DFT results

Calculations on amorphous 84.4HfO₂-9.8Nb₂O₅-5.8La₂O₃ (mol%) with r²SCAN+rVV10 (remark: a learned potential made the glass; this method failed its lab check; its conductivities tend to be low) yield a κAF at 100 K of 0.406 W m-1 K-1, a κAF at 150 K of 0.555 W m-1 K-1, a κAF at 200 K of 0.667 W m-1 K-1, a κAF at 250 K of 0.749 W m-1 K-1, a κAF at 400 K of 0.881 W m-1 K-1 and a κAF at 500 K of 0.923 W m-1 K-1.
Calculations on amorphous 71SiO₂-21.3Li₂O-7.7Y₂O₃ (mol%) with r²SCAN+rVV10 (remark: a learned potential made the glass; this method failed its lab check; its conductivities tend to be low) yield a κAF at 100 K of 0.424 W m-1 K-1, a κAF at 150 K of 0.593 W m-1 K-1, a κAF at 200 K of 0.712 W m-1 K-1, a κAF at 250 K of 0.797 W m-1 K-1, a κAF at 400 K of 0.947 W m-1 K-1 and a κAF at 500 K of 1.00 W m-1 K-1.
With r²SCAN+rVV10, we obtain for a-Ge₂₃Si₅Te₆₂Se₁₀ (remark: a learned potential made the glass; this method failed its lab check; its conductivities tend to be low) a κAF at 100 K of 0.114 W m-1 K-1, a κAF at 150 K of 0.118 W m-1 K-1, a κAF at 200 K of 0.120 W m-1 K-1, a κAF at 250 K of 0.120 W m-1 K-1, a κAF at 400 K of 0.121 W m-1 K-1 and a κAF at 500 K of 0.121 W m-1 K-1.
With r²SCAN+rVV10, we obtain for amorphous Ge49Te32Se19 (remark: a learned potential made the glass; this method failed its lab check; its conductivities tend to be low) a κAF at 100 K of 0.163 W m-1 K-1, a κAF at 150 K of 0.172 W m-1 K-1, a κAF at 200 K of 0.176 W m-1 K-1, a κAF at 250 K of 0.178 W m-1 K-1, a κAF at 400 K of 0.180 W m-1 K-1 and a κAF at 500 K of 0.180 W m-1 K-1.
With r²SCAN+rVV10, we obtain for amorphous Ga63Zn32Sn5 oxide (remark: a learned potential made the glass; this method failed its lab check; its conductivities tend to be low) a κAF at 600 K of 0.913 W m-1 K-1.
With r²SCAN+rVV10, we obtain for amorphous C57Si27H16 at 2.452 g/cm³ (remark: a learned potential made the glass; this method failed its lab check; its conductivities tend to be low) a κAF at 100 K of 0.410 W m-1 K-1, a κAF at 150 K of 0.636 W m-1 K-1, a κAF at 200 K of 0.800 W m-1 K-1, a κAF at 250 K of 0.918 W m-1 K-1, a κAF at 400 K of 1.11 W m-1 K-1 and a κAF at 500 K of 1.17 W m-1 K-1.
Calculations on a-Sb₅₃Te₂₂S₁₈Se₇ with r²SCAN+rVV10 (remark: a learned potential made the glass; this method failed its lab check; its conductivities tend to be low) yield a κAF at 100 K of 0.151 W m-1 K-1, a κAF at 150 K of 0.159 W m-1 K-1, a κAF at 200 K of 0.162 W m-1 K-1, a κAF at 250 K of 0.163 W m-1 K-1, a κAF at 400 K of 0.165 W m-1 K-1 and a κAF at 500 K of 0.165 W m-1 K-1.
With r²SCAN+rVV10, we obtain for amorphous 62.1HfO₂-19.3Y₂O₃-18.6Al₂O₃ (mol%) (remark: a learned potential made the glass; this method failed its lab check; its conductivities tend to be low) a κAF at 100 K of 0.409 W m-1 K-1, a κAF at 150 K of 0.573 W m-1 K-1, a κAF at 200 K of 0.696 W m-1 K-1, a κAF at 250 K of 0.785 W m-1 K-1, a κAF at 400 K of 0.930 W m-1 K-1 and a κAF at 500 K of 0.975 W m-1 K-1.
Calculations on a-Si₀.₇Al₀.₃O₁.₁₀₅N₀.₄₉₇ with r²SCAN+rVV10 (remark: a learned potential made the glass; this method failed its lab check; its conductivities tend to be low) yield a κAF at 100 K of 0.484 W m-1 K-1, a κAF at 150 K of 0.736 W m-1 K-1, a κAF at 200 K of 0.923 W m-1 K-1, a κAF at 250 K of 1.06 W m-1 K-1, a κAF at 400 K of 1.30 W m-1 K-1 and a κAF at 500 K of 1.39 W m-1 K-1.
Calculations on amorphous 53HfO₂-28WO₃-12GeO₂-7TiO₂ (mol%) with r²SCAN+rVV10 (remark: a learned potential made the glass; the cells have voids; this method failed its lab check; its conductivities tend to be low) yield a κAF at 600 K of 0.716 W m-1 K-1.
Calculations on amorphous Sb25Ge11Se64 with r²SCAN+rVV10 (remark: a learned potential made the glass; this method failed its lab check; its conductivities tend to be low) yield a κAF at 100 K of 0.138 W m-1 K-1, a κAF at 150 K of 0.146 W m-1 K-1, a κAF at 200 K of 0.149 W m-1 K-1, a κAF at 250 K of 0.151 W m-1 K-1, a κAF at 400 K of 0.153 W m-1 K-1 and a κAF at 500 K of 0.153 W m-1 K-1.
Calculations on a-Si₀.₉₅Al₀.₀₅O₁.₃₄N₀.₄₂₃ with r²SCAN+rVV10 (remark: a learned potential made the glass; this method failed its lab check; its conductivities tend to be low) yield a κAF at 600 K of 1.24 W m-1 K-1.
Calculations on amorphous 38Al₂O₃-27.8La₂O₃-19.4Y₂O₃-14.8HfO₂ (mol%) with r²SCAN+rVV10 (remark: a learned potential made the glass; this method failed its lab check; its conductivities tend to be low) yield a κAF at 600 K of 0.931 W m-1 K-1.
Calculations on amorphous 43.9Al₂O₃-56.1SiO₂ (mol%) with r²SCAN+rVV10 (remark: a learned potential made the glass; this method failed its lab check; its conductivities tend to be low) yield a κAF at 600 K of 1.38 W m-1 K-1.
Calculations on amorphous 65ZrO₂-35TiO₂ (mol%) with r²SCAN+rVV10 (remark: a learned potential made the glass; this method failed its lab check; its conductivities tend to be low) yield a κAF at 600 K of 1.26 W m-1 K-1.
Calculations on a-Sb₂₀Ge₁₄Se₅₀Te₁₆ with r²SCAN+rVV10 (remark: a learned potential made the glass; this method failed its lab check; its conductivities tend to be low) yield a κAF at 600 K of 0.139 W m-1 K-1.